Compound; Symmetry; Theory; Result; expt.
NiNb4As; P4/mcc; r²SCAN; "plasma frequency 2.49 eV; rms Fermi velocity 2.29 ×10⁵ m/s; resistivity times mean free path 19.7 ×10⁻¹⁶ Ω m²; lowest plasma frequency 1.94 eV; highest plasma frequency 3.31 eV; resistivity times mean free path along best axis 11.8 ×10⁻¹⁶ Ω m²"; -
C13H10Cl2N2PtS; P-1; HSE06; calculated band gap 2.28 eV; -
Zn2Au5Pd5; C2/m; r²SCAN; "states at the Fermi level per eV per atom of its element (Pd 4d) 0.27; states at the Fermi level per eV per atom of its element (Au 5d) 0.11; states at the Fermi level per eV per atom of its element (Zn 3d) 0.005"; -
Al3AgCa; Cmcm; r²SCAN; "mean Bader basin volume (Ca) 14.6 Å³; mean Bader basin volume (Ag) 31.8 Å³; mean Bader basin volume (Al) 18.6 Å³"; -
Cr6CaS8; R-3; r²SCAN; "shear modulus 31.0 GPa; Young's modulus 78.7 GPa; Poisson ratio 0.27; density 3.68 g/cm³; hydrostatic bulk modulus 54.5 GPa; universal anisotropy index 1.1"; -
TiAl3; P63/mmc; r²SCAN; "mean Bader basin volume (Ti) 12.4 Å³; mean Bader basin volume (Al) 16.7 Å³"; -
ScFr2Te3; Cmcm; r2SCAN+rVV10; calculated band gap with spin-orbit coupling 0.00 eV; -
Y2PdAu8; Immm; r²SCAN; "colour CIELAB (L*) 78; colour CIELAB (a*) -2; colour CIELAB (b*) 3; colour CIELAB (C*) 4"; -
MnNb2Si3; P6_3/mmc; r²SCAN; "electrons per atom (filled shells, Nb 4d) 4.4; band centre from the Fermi level (filled shells, Nb 4d) -2.76 eV; electrons per atom (filled shells, Mn 3d) 6.1; band centre from the Fermi level (filled shells, Mn 3d) -2.03 eV; electrons per atom (filled shells, Si 3p) 2.8; band centre from the Fermi level (filled shells, Si 3p) -5.15 eV"; -
InRbCs2Cl4; P2/m; r2SCAN+rVV10; "electron density of states mass 0.85 m_e; effective density of conduction states at 300 K 2e+19 per cm³; distance to the next conduction band 0.73 eV; hole mass 2.9 m_e; hole density of states mass 3.0 m_e; effective density of valence states at 300 K 1.3e+20 per cm³"; -
ThTlCl5; Immm; r2SCAN+rVV10; volume 40.0 Å³ per atom; -
RhNiK2F6; I4/mmm; r2SCAN+U; magnetisation 0.083 T; -
delafossite CuSmO2; -; r²SCAN; "mean Bader basin volume (Sm) 16.0 Å³; mean Bader basin volume (Cu) 20.5 Å³; mean Bader basin volume (O) 14.7 Å³"; -
CoFeSc4; P4/mmm; r²SCAN; "width of hyperbolic range 0.00 eV; mean interband ε2 from 800 to 2500 nm 24"; -
Fe4VZr; F-43m; r²SCAN; "field gradient Vzz (Zr) 0.00 ×10²¹ V/m²; field gradient Vzz (V) 0.00 ×10²¹ V/m²; field gradient Vzz (Fe) -6.37 ×10²¹ V/m²; field gradient's asymmetry (Fe) 0.00"; -
cadmium arsenate (Cd3(AsO4)2); P-1; r²SCAN; formation energy -1.42 eV per atom; Cd3(AsO4)2 (phase not stated): formation enthalpy -1934.3 kJ/mol (298.15 K)